Computed values

Zn3CdO2S2 (C2), +1% biaxial strain in the (001) plane by HSE03 -> mean atomic volume 16.7 Å³/atom